Calculated properties

DFT (r2SCAN) predicts that Sc2SeS2 (Immm, no. 71) has a ΔH_f of -2.11 eV per atom.
hybrid DFT (HSE06) gives LaYI2Cl4 (Amm2) a computed electronic band gap of 3.72 eV.